{"compound": "amorphous InGaO_x (In/Ga = 3/1)", "system": "O atom (bonded to 4 In; 3.71 Å from the defect) at an O vacancy (charge +2; the missing O was bonded to 2 In and 1 Ga; nearest metals In at 2.1 Å, Ga at 2.4 Å, In at 2.8 Å, In at 3.1 Å and In at 3.5 Å)", "method": "r²SCAN", "remark": "such values missed their lab check; a learned potential made the glass; includes a lasting rearrangement of the glass", "C_Q (e²qQ/h) of ¹⁷O [MHz]": 2.41, "EFG asymmetry parameter η": 0.39}
{"compound": "isolated neutral He–N diatomic system", "system": "most stable electronic state found, E = 0 for the dissociated atoms", "method": "scalar-relativistic ωB97M-V", "remark": "not checked against measurements", "interaction energy ΔE_int at 0.6 Å [eV]": 21.51, "interaction energy ΔE_int at 0.7 Å [eV]": 12.12, "interaction energy ΔE_int at 0.8 Å [eV]": 7.606, "interaction energy ΔE_int at 0.9 Å [eV]": 5.420, "interaction energy ΔE_int at 1 Å [eV]": 4.316, "interaction energy ΔE_int at 1.1 Å [eV]": 3.715}
{"compound": "a-InGaZnO (In:Ga:Zn = 3:1:2)", "system": "O atom (bonded to 2 In and 2 Zn; 3.36 Å from the defect) at interstitial H (charge -1; as H on metal; nearest metals Zn at 1.8 Å, In at 1.8 Å, Ga at 2.3 Å, Zn at 2.6 Å and In at 3.5 Å)", "method": "LAK on r²SCAN geometries", "remark": "such values missed their lab check; a learned potential made the glass; usually not the lowest form at this charge", "C_Q (e²qQ/h) of ¹⁷O [MHz]": -2.10}
{"compound": "Mo(110), with half a layer of O in threefold hollows (2×1)", "system": "N atom (bonded to 2 C and Si) of intact adsorbed SiH3(NiPr2), coverage 0.89 per nm²", "method": "r²SCAN ΔSCF on r²SCAN+rVV10 geometries", "remark": "not checked against measurements; at best metastable, as a reacted form is lower; the hole is probably overscreened in this small cell", "N 1s core-level shift with respect to gaseous SiH3(NiPr2) (its N bound to 2 C and Si) after addition of the adsorbate-free surface work function [eV]": -0.29, "final-state (screening) part of the N 1s shift (relative to N bonded to 2 C and Si in gaseous SiH3(NiPr2), after adding the adsorbate-free surface's work function) [eV]": -1.71}
{"compound": "gas-phase dissociation B(CH2SiMe3)Cl2⁻ → B(CH2SiMe3)Cl + Cl⁻", "method": "ωB97M-V//ωB97X-D3(BJ)", "remark": "not checked against measurements; the ion is at best metastable", "dissociation energy D_0 [eV]": 1.64}
{"compound": "Hf0.5Zr0.5O2 in the polar orthorhombic Pca2_1 structure with Y replacing 6.25% and Ga replacing 6.25% of the cations, charge-balanced by vacancies on 3.12% of the O sites", "system": "zero pressure, single Hf14Zr14Y2Ga2O62 SQS realization, uniform (no nucleation or domain walls) switching via Pbcm with through-plane O displacement past the cations", "method": "r²SCAN+rVV10", "average anion displacement relative to the cations [angstrom]": 0.761, "Z* of an anion averaged over its travel [e]": -2.03}
{"compound": "α-Al2O3", "space_group": "R-3c", "system": "C on O's site next to Ga on Al's site, charge -2, C1 symmetry, local vibrational mode: the highest of 2", "method": "r²SCAN", "remark": "its lab check passed, but had no case like this; the structure may be metastable in r2SCAN", "Δω_harm (¹²C→¹³C at defect C) [cm-1]": -32.5}
{"compound": "bare (110) face of GaAs", "system": "surface Ga atom (bonded to 3 As, and to N of the adsorbate; 0.4 Å below the adsorbate-free surface's top heavy atom) beside intact adsorbed pyridine, surface coverage 0.74 nm⁻²", "method": "HSE06 ΔSCF on r²SCAN+rVV10 geometries", "remark": "its lab check passed, but had no case like this", "Ga 2p3/2 BE shift from the substrate signal [eV]": 0.09}
{"compound": "hexagonal Nb7Ru6B8", "space_group": "P6/m, no. 175", "system": "crystal structure from r2SCAN", "method": "HSE06 + Boltzmann transport with a constant mean free path", "remark": "the same calculation in r2SCAN missed its lab check; a component's sign depends on the scattering that is assumed; so anisotropic that a polycrystal's value can lie far from the mean", "weak-field ordinary Hall coefficient at 295 K with the magnetic field along the a axis [×10⁻¹⁰ m³/C]": 3.31, "low-field ordinary Hall coeff. (295 K, B ∥ c, n-type negative) [×10⁻¹⁰ m³/C]": -19.2, "orientation-averaged normal Hall coefficient at 295 K (low field, negative for n-type conduction) [×10⁻¹⁰ m³/C]": -4.20}
{"compound": "bare Ru(0001) versus methylated amorphous SiO2 (a model of SiOCH), with 2.8 Si-CH3 and 1.4 OH per nm²", "system": "initial uptake of bis(ethylcyclopentadienyl)ruthenium after the inhibitor methoxytrimethylsilane (100 Pa; a layer with a one-molecule gap in each cell wherever it stays), precursor at 10 Pa", "method": "transition-state theory on r²SCAN+rVV10 (no better than guessing on published processes)", "remark": "this method missed its lab check on sticking probabilities; first steps on ideal surfaces, not a film's selectivity; one patch of a glass that a learned potential made; the limits are for a further step that takes 1 s or no time; the slab may have a lower form; this approach missed its lab check on selectivity; uptake on Ru(0001) is rough; uptake on SiOCH may be too high", "lower limit of log10 r_uptake(Ru(0001)) − log10 r_uptake(SiOCH) at 150 °C": 18.7, "upper end of the range of log10(rate on Ru(0001) / rate on SiOCH) for uptake at 150 °C": 22.6}
{"compound": "gaseous HfH3Cl⁻", "system": "doublet, anion of: chlorotrihydridohafnium", "method": "ωB97X-D3(BJ)", "charge on the Hf atom from Hirshfeld population analysis (HPA) [e]": 0.14, "Hirshfeld charge per H atom [e]": -0.26, "charge on the Cl atom from Hirshfeld population analysis (HPA) [e]": -0.36, "Hirshfeld ρ_s(Hf)": 0.90, "Hirshfeld spin population per H atom": 0.02, "Hirshfeld ρ_s(Cl)": 0.03}
{"compound": "fluorinated β-Ga2O3(010) with 11.6×10¹⁴ F/cm²", "system": "ligand transfer F* + TiCl4 → Cl* + TiFCl3, which hands Cl to a top Ga atom (originally bonded to 3 F and 2 O; already with 1 Cl in place of as many F), surface unit cell of 1.37 nm²", "method": "r²SCAN+rVV10", "remark": "the surface is metastable, as it has a lower form", "Bader charge of the reacting F at the TS [e]": -0.73, "Bader charge of the reacting Ti at the TS [e]": 2.21, "Bader charge of the reacting Cl at the TS [e]": -0.60}
{"compound": "an extra Zn atom in borosilicate glass with four B to 15 Si", "system": "charge 0, mean over cells", "method": "DD-PBE0 on r²SCAN geometries", "remark": "not checked against measurements; the glass is a bond-switching model", "activation barrier for moving 10 Å from the ground-state site [eV]": 1.25}
{"compound": "cubic germanium", "space_group": "Fd-3m, no. 227", "system": "interstitial sodium atom at an extrinsic-type stacking fault lying in the (111) plane, +1 charge state, referenced to its preferred site in the bulk", "method": "PBEsol on rescaled r²SCAN geometries (VASP)", "remark": "not checked against measurements", "segregation energy at a site with 4 germanium neighbours, 0.4 Å from the fault centre [eV]": -0.034, "segregation energy at a site with 6 germanium neighbours, 3.3 Å from the fault centre [eV]": -0.515}
{"compound": "adsorbate-free Cu(111)", "system": "C atom (in C4H13AlN; bonded to 3 H and N; one of 2 alike) of reacted AlH3(NEtMe2) (split into C4H13AlN (on Cu) and H (on Cu)), surface coverage 1.14 nm⁻²", "method": "r²SCAN on r²SCAN+rVV10 geometries", "remark": "other products may be lower", "initial-state Bader charge of C (no core hole) [e]": 0.30, "max–min spread in initial-state C 1s chemical shifts among like atoms [eV]": 0.15}
{"compound": "coincidence interface of Mo(110) with bcc Ta(110)", "system": "9:8 coincidence cell, rotation angle 19.5°, Ta strained by 1.1% and 1.1%", "method": "RPBE", "remark": "the same calculation in r2SCAN missed its lab check; an idealized interface; a lower structure may exist; an atom of the conductor has entered the other material", "W_adh [J m-2]": 4.30, "work of separation with each face keeping its interfacial atoms [J m-2]": 4.54}
{"compound": "dissociation of adsorbed CH3O into adsorbed CH3 and O on the Al/Ni-terminated NiAl(110) surface", "method": "r²SCAN+rVV10//rev-vdW-DF2", "remark": "the same calculation in rev-vdW-DF2 missed its lab check", "E_a from the adsorbed reactant [eV]": 1.56}
{"compound": "Ce-doped o-HfO2 (Pca2₁) at 12.5% of the cation sites, with the dopants layered in successive adjacent cation planes perpendicular to a", "system": "zero stress, Hf28Ce4O64 supercell, homogeneous switching with the polar and spacer layers exchanging roles", "method": "r²SCAN+rVV10", "remark": "not checked against measurements", "energy of the switched state relative to the initial state, with the dopant sites unchanged [meV per formula unit]": -0.1, "P_s along c (ΔP/2) [μC/cm2]": 51.0}
{"compound": "β-Si3N4(0001) (NH2: 6.0 nm⁻², NH: 6.0 nm⁻²)", "system": "band of the symmetric N-H stretch of weakly hydrogen-bonded NH2 bonded to Si (2 modes per cell) at the reacting site before the step N-H* + SiH3(NiPr2) → N-SiH3* + HNiPr2, 1.5 nm² supercell", "method": "r²SCAN+rVV10", "remark": "such values missed their lab check in r2SCAN+rVV10", "intensity-weighted centroid of the harmonic frequencies [cm-1]": 3499, "harmonic frequency with H replaced by D [cm-1]": 2529}
{"compound": "hydroxylated monoclinic HfO2(-111), with 2.3 terminal OH and 2.3 bridging OH per nm²", "system": "surface Hf atom (bonded to 7 O; 1.8 Å below the adsorbate-free surface's top heavy atom) beside intact adsorbed TaCl5, coverage 0.76 per nm²", "method": "r²SCAN ΔSCF on r²SCAN+rVV10 geometries", "remark": "its lab check passed, but had no case like this; a bond of the surface opens; less sure for a transition metal in a compound", "Hf 4f7/2 BE shift from the substrate signal [eV]": 0.18, "initial-state term of ΔE_B(Hf 4f7/2) relative to the substrate line [eV]": 0.10, "Hf 4f7/2 final-state shift vs. the substrate line [eV]": 0.08}
{"compound": "HfO2 on Si(001) with an interfacial SiO2 layer", "system": "O atom (bonded to 3 Hf at 2.08 to 2.16 Å; 4.3 Å into the amorphous HfO2 from the SiO2/HfO2 interface nearest the channel's upper face) in a stack", "method": "PBEsol ΔSCF on HSE06 geometries", "remark": "atoms' shifts narrowly missed their lab check; one small model of the interface; a final state kept from drawing electrons into an empty level; includes this model's interface dipole", "O 1s binding energy shift with respect to the average peak position within the amorphous SiO2 on the upper surface of the channel [eV]": -1.58, "O 1s binding energy shift due to initial-state effects, relative to the line averaged over the interior of the amorphous SiO2 film on the channel's upper side [eV]": -0.25, "screening term in ΔE_B(O 1s), with zero at the interior mean of the a-SiO2 film on the top surface of the channel [eV]": -1.33}
{"compound": "amorphous As2Se3", "system": "reaction As-Se + H2O → As-OH + H-Se of one molecule with one As-Se bond, at one 2.4 Å bond picked as typical, with the attacked As bonded to 3 Se, and the leaving Se to 1 Se and 1 As at an angle of 97° to the bond", "method": "PBE0-D3(BJ) on r²SCAN+rVV10 geometries", "remark": "barely checked against measurements; a learned potential made the glass; probably about 0.2 eV too low, to judge by coupled cluster on molecules", "transition state energy E_TS (referenced to the free gas and pristine glass) [eV]": 1.27, "reaction barrier measured from the molecule's most stable state beside the bond [eV]": 1.78}
{"compound": "formation of Si(NH2)3(OP(O)(OH)2) and SiF3(NH2) from Si(NH2)3(NHSiF3) and H3PO4 in water", "system": "1 M in pure H2O, no dissociation, no explicit solvent waters", "method": "ωB97M-V/SMD//B3LYP-D4", "remark": "checked against only a few measurements", "change in Gibbs energy on reaction at 25 °C [kJ/mol]": -73.4, "ΔE_elec of reaction [kJ/mol]": -79.3}
{"compound": "TiO2:Al,F (rutile, 1 Al_Ti + 1 F_O in 8 f.u.)", "system": "IrO2-clamped (110) epitaxial film, most stable arrangement identified, space group Cm, ideal rutile axis convention with a ≤ b", "method": "LDA", "remark": "not checked against measurements; undoped rutile TiO2 comes out much too soft; includes local shifts around the defects", "polar displacement parallel to a averaged over titanium sites [angstrom]": 0.005, "mean polar off-centring of titanium along the b axis [angstrom]": 0.005, "mean polar off-centring of titanium along the c axis [angstrom]": 0.201}